Calculated properties

We ran r2SCAN on defect complex of an oxygen vacancy and an added hydrogen atom near the a-HfO2/a-SiO2 heterointerface (0.3 angstroms inside the HfO2 (amorphous) from interface 1) (remark: one site in one model; a metastable level in HSE06; its depth differs with its charge; the same calculation in HSE06 missed its lab check) and found that its Et − Ev (0/-1), a-HfO2 is 2.47 eV.

When the reaction O-[C4H12NSi]* + HfCp2Me2 → O-Hf(C5H5)2Me* + [C4H12NSi]Me (HfCp2Me2 = bis(cyclopentadienyl)dimethylhafnium) at a full inhibitor layer of bis(dimethylamino)dimethylsilane (bound by SiMe2(NMe2)2 + H* → SiC4H12N* + C2H7N; 1.7 per nm²) on a-HfO2 (6.7 OH/nm²) (1.19 nm² supercell, gas pressure 10 Pa) is calculated with transition-state theory on optB88-vdW//r2SCAN+rVV10 (remark: not checked against measurements; a higher saddle may lie on the way; from a constrained structure, not a true saddle; one patch of a glass that a learned potential made; with estimated vibrations), the log10 of the rate constant from the adsorbed state in s⁻¹ at 250 °C is -21.1.

We ran ωB97M-V//ωB97X-D3(BJ) on a ligand-exchange intermediate for Ta(CH3O)5(g) + AlH3(g) → TaH(CH3O)4(g) + AlH2(CH3O)(g) (singlet, with both the reactant and the product bonds) (remark: not checked against measurements) and found that its enthalpy at 298 K with respect to the infinitely separated reactants is -168.3 kJ mol⁻¹.

We ran B2GP-PLYP-D3(BJ)//ωB97X-D3(BJ) on the gas-phase dissociative electron attachment e⁻ + Ru(acac)2(CO)2 → Ru(acac)(CO)2⁻ + acac (acac: acetylacetonato) (remark: not checked against measurements) and found that its thermodynamic threshold (T = 0 K) is 0.85 eV.

We ran ωB97M-V//ωB97X-D3(BJ) on the gas-phase ion-pair formation e⁻ + CH2(SiMe3)2 → CH2SiMe3⁻ + SiMe3⁺ + e⁻ (parent molecule: bis(trimethylsilyl)methane) (remark: not checked against measurements) and found that its thermodynamic threshold (T = 0 K) is 9.21 eV.

We ran RPBE//rev-vdW-DF2 on dissociation of H from adsorbed SiH3OC(CH3)(CHC(CH3)(O)), leaving SiH2OC(CH3)(CHC(CH3)(O))* with H* also adsorbed, on the Si-terminated (111) facet of CoSi2 (remark: the saddle is mainly another motion than the bond's breaking) and found that its energy of the activated complex relative to the reactant in the gas phase is 0.78 eV.

We ran LC-ωPBE-D3(BJ)/SMD//B3LYP-D4 with no outer waters and a literature proton hydration energy on the aqueous equilibrium [Zr(OH)4(H2O)2] + Br⁻ + H⁺ ⇌ [ZrBr(OH)3(H2O)2] + H2O (remark: not checked against measurements, and ωB97M-V/SMD's mean absolute error on binding constants is 8.1 log units) and found that its log10(Keq) at T = 25 °C is 9.4.

When the gas-phase reaction W(C2Me2)(CO)5 → W(C2Me2)(CO)4 + CO (C2Me2: 2-butyne) is calculated with CCSD(T)//PBE0-D3(BJ), the ΔH_diss(298 K) of the bond is 76.7 kJ mol⁻¹.